DFT results

YSb3Te6 [#11] was studied in r2SCAN+rVV10, where its electron effective mass m* equals 0.51 m_e. Na5EuNbP4 [#9] was studied in r2SCAN meta-GGA, where its net magnetization equals 0.30 T. K2SrGeO4 [I-4] was studied in r2SCAN meta-GGA, where its magnitude of C_Q(Ge) equals 17.7 MHz, its Ge NQR frequency ν_NQR (highest line) equals 2.95 MHz, its electric field gradient (EFG) V_zz at oxygen nuclei equals 8.24 ×10²¹ V/m², its asymmetry parameter of the electric field gradient at O equals 0.44, its magnitude of C_Q(O) equals 5.10 MHz and its O NQR frequency ν_NQR (highest line) equals 1.48 MHz. Ca3SnSi2O9 [P21/c] was studied in r2SCAN shifted to the HSE06 gap, where its absorption threshold for vertical transitions at α = 1 μm⁻¹ equals 5.68 eV, its calculated absorption onset energy minus bandgap equals 0.21 eV, its absorption threshold for vertical transitions at α = 10 μm⁻¹ equals 6.41 eV, its direct optical absorption coefficient α at λ = 589 nm equals 0.00 per μm and its photovoltaic efficiency limit of a 0.5 μm film from direct optical transitions equals 0.0 %. Sc4Ir2ZnGa [#166] was studied in r2SCAN meta-GGA, where its absorptive part of the interband relative permittivity at 0.5 eV equals 48, its absorptive part of the interband relative permittivity at 0.75 eV equals 35, its absorptive part of the interband relative permittivity at 1 eV equals 36, its absorptive part of the interband relative permittivity at 1.25 eV equals 24, its absorptive part of the interband relative permittivity at 1.5 eV equals 16 and its absorptive part of the interband relative permittivity at 2 eV equals 8.2. C10H10F6N2PPd [P-1] was studied in r2SCAN+rVV10, where its average net Bader charge per N atom equals -1.35 e, its average net Bader charge per H atom equals 0.16 e, its average net Bader charge per Pd atom equals 0.47 e, its average net Bader charge per C atom equals 0.16 e, its average net Bader charge per P atom equals 4.00 e and its average net Bader charge per F atom equals -0.83 e. rock-salt KBr [#225] was studied in r2SCAN+rVV10, where its bulk modulus B equals 18 GPa. Experiment gives it a bulk modulus of 15 GPa. SrLa4Ag5 [#123] was studied in r2SCAN meta-GGA (remark: metallic, and in good metals electrons carry most of the heat), where its Pugh's ductility index (B/G) equals 2.64, its longitudinal elastic wave velocity (v_l) equals 3.24 km/s, its shear-wave speed c_s equals 1.63 km/s, its average elastic wave velocity v_m equals 1.83 km/s, its Debye characteristic temperature equals 179 K and its minimum lattice thermal conductivity equals 0.39 W m⁻¹ K⁻¹.